Calculated properties

Fe2Ir5Ni2, (001) film, about 11 Å thick (on the ordered crystal's own axes), with Ru for the outermost Fe by PBEsol -> mean nearest-neighbor separation 2.554 Å, thickness between the outermost atoms 9.234 Å, separation between a replacement atom and the closest atom in the rest of the thin film 2.583 Å
BeZnS2 (beryllium zinc sulfide) in Pmn21, (110) slab, film thickness 9.7 Å by HSE06 -> mean nearest-neighbor separation 2.099 Å, film thickness (nucleus to nucleus) 8.771 Å, min. internuclear distance 1.898 Å
Zn2CdS3 in Cmc21, (110) surface, 17.5 Å film by r2SCAN -> mean nearest-neighbor separation 2.342 Å, film thickness (nucleus to nucleus) 15.91 Å, min. internuclear distance 2.239 Å
MgAs2 (magnesium arsenide), (001) film, thickness ~8 Å, Sb replacing the outermost As atoms by PBEsol -> mean nearest-neighbor separation 2.503 Å, thickness between the outermost atoms 7.112 Å, separation between a replacement atom and the closest atom in the rest of the thin film 2.595 Å
Al3BNP3 (010) in Cm, film thickness 8.7 Å by HSE06 -> mean nearest-neighbor separation 1.944 Å, film thickness (nucleus to nucleus) 8.020 Å, min. internuclear distance 1.423 Å
MgCu2SiSSe3 (010) in Cm, film thickness 7.9 Å by HSE06 -> mean nearest-neighbor separation 2.268 Å, film thickness (nucleus to nucleus) 8.204 Å, min. internuclear distance 2.164 Å
ZrNbN (zirconium niobium nitride) in P4/nmm, (100) slab, film thickness 6.6 Å by r2SCAN -> mean nearest-neighbor separation 2.137 Å, film thickness (nucleus to nucleus) 5.064 Å, min. internuclear distance 1.996 Å
AuGeP2 (110) in I-42d, film thickness 7.8 Å by r2SCAN -> mean nearest-neighbor separation 2.328 Å, film thickness (nucleus to nucleus) 6.297 Å, min. internuclear distance 2.274 Å
intermetallic YAuIn (10-10) in P-62m, film thickness 13.2 Å by r2SCAN -> mean nearest-neighbor separation 2.890 Å, film thickness (nucleus to nucleus) 11.64 Å, min. internuclear distance 2.814 Å
intermetallic IrNi3 (110) in P4/mmm, film thickness 5.5 Å by r2SCAN -> mean nearest-neighbor separation 2.433 Å, film thickness (nucleus to nucleus) 3.684 Å, min. internuclear distance 2.390 Å
CaMgY2 in P4/mmm, (110) surface, 5.3 Å film by r2SCAN -> mean nearest-neighbor separation 3.378 Å, film thickness (nucleus to nucleus) 3.662 Å, min. internuclear distance 3.272 Å
InAl3P3Sb (11-20) in R3m, film thickness 10.1 Å by HSE06 -> mean nearest-neighbor separation 2.407 Å, film thickness (nucleus to nucleus) 9.218 Å, min. internuclear distance 2.314 Å
WSTe in Imm2, sheet, 2 layers thick by r2SCAN+D3(BJ) -> mean nearest-neighbor separation 2.504 Å, thickness between the outermost atoms 10.60 Å, mean interlayer distance 6.814 Å
wurtzite CdTe in P63mc, (10-10) surface, 4.0 Å film by r2SCAN -> mean nearest-neighbor separation 2.771 Å, film thickness (nucleus to nucleus) 2.052 Å, min. internuclear distance 2.771 Å
NbSiC2 in Pmn21, (100) surface, 6.3 Å film by r2SCAN -> mean nearest-neighbor separation 1.877 Å, film thickness (nucleus to nucleus) 4.694 Å, min. internuclear distance 1.789 Å
InGa2Al3P6 (indium gallium aluminum phosphide) in C2, (100) slab, film thickness 17.6 Å by HSE06 -> mean nearest-neighbor separation 2.366 Å, film thickness (nucleus to nucleus) 16.31 Å, min. internuclear distance 2.328 Å
Mo2GaC (molybdenum gallium carbide) in R3m, (11-20) slab, film thickness 4.5 Å by r2SCAN -> mean nearest-neighbor separation 2.180 Å, film thickness (nucleus to nucleus) 3.347 Å, min. internuclear distance 1.964 Å
intermetallic Sc3Ru2PdIn3 (10-10) in P-62m, film thickness 19.8 Å by r2SCAN -> mean nearest-neighbor separation 2.721 Å, film thickness (nucleus to nucleus) 17.94 Å, min. internuclear distance 2.517 Å
intermetallic VFeGa, (110) film, thickness ~10 Å, Al replacing the outermost Ga atoms by PBEsol -> mean nearest-neighbor separation 2.351 Å, thickness between the outermost atoms 8.529 Å, separation between a replacement atom and the closest atom in the rest of the thin film 2.544 Å
GaAl3BAs5 (100) in Imm2, film thickness 7.7 Å by HSE06 -> mean nearest-neighbor separation 2.328 Å, film thickness (nucleus to nucleus) 6.936 Å, min. internuclear distance 2.039 Å
intermetallic AuCu2Sn4 (10-11) in R-3m, film thickness 11.2 Å by r2SCAN -> mean nearest-neighbor separation 2.678 Å, film thickness (nucleus to nucleus) 9.763 Å, min. internuclear distance 2.606 Å
KNOF2 (100) in Pnma, film thickness 6.9 Å by r2SCAN -> mean nearest-neighbor separation 1.723 Å, film thickness (nucleus to nucleus) 6.468 Å, min. internuclear distance 1.130 Å
La3Sb2S (10-10) in P-3m1, film thickness 11.5 Å by r2SCAN -> mean nearest-neighbor separation 3.005 Å, film thickness (nucleus to nucleus) 10.51 Å, min. internuclear distance 2.773 Å
Pb3SnS3Se in R3m, (11-20) surface, 8.4 Å film by HSE06 -> mean nearest-neighbor separation 2.705 Å, film thickness (nucleus to nucleus) 6.690 Å, min. internuclear distance 2.580 Å
intermetallic Ag8In3 (110) in C2/m, film thickness 7.4 Å by r2SCAN -> mean nearest-neighbor separation 2.768 Å, film thickness (nucleus to nucleus) 6.660 Å, min. internuclear distance 2.685 Å
Cr3C2 in R-3c, (0001) surface, 9.1 Å film by PBEsol -> mean nearest-neighbor separation 1.896 Å, film thickness (nucleus to nucleus) 8.524 Å, min. internuclear distance 1.853 Å
intermetallic Ru3Co (0001) in P63/mmc, film thickness 8.3 Å by PBEsol -> mean nearest-neighbor separation 2.511 Å, film thickness (nucleus to nucleus) 6.162 Å, min. internuclear distance 2.476 Å
Sr2ZnNBi (010) in P21/m, film thickness 8.4 Å by HSE06 -> mean nearest-neighbor separation 2.253 Å, film thickness (nucleus to nucleus) 6.719 Å, min. internuclear distance 1.819 Å
La5As4Bi (11-20) in R-3m, film thickness 4.4 Å by r2SCAN -> mean nearest-neighbor separation 2.893 Å, film thickness (nucleus to nucleus) 2.868 Å, min. internuclear distance 2.853 Å
intermetallic Y6Ru5Ag, (001) film, approx. thickness: 7 Å, orientation: {110} (parent cubic basis), substitution: Fe for outermost Ru by PBEsol -> mean nearest-neighbor separation 2.835 Å, thickness between the outermost atoms 4.978 Å, separation between a replacement atom and the closest atom in the rest of the thin film 2.713 Å
ZrIrAs (zirconium iridium arsenide) in P-62m, (10-10) slab, film thickness 22.7 Å by PBEsol -> mean nearest-neighbor separation 2.568 Å, film thickness (nucleus to nucleus) 21.41 Å, min. internuclear distance 2.466 Å
ZrNbSb in Pnma, (100) surface, 7.3 Å film by r2SCAN -> mean nearest-neighbor separation 2.776 Å, film thickness (nucleus to nucleus) 5.839 Å, min. internuclear distance 2.687 Å